Simulation summary

revTPSS predicts that tetragonal Sn2STe [P4/mmm, no. 123] (at the lattice parameters of Ge2STe) has a density of states within about 0.2 eV of the Fermi level of 0.191 states/eV per atom and a mean Fermi velocity of 5.683 10⁵ m/s.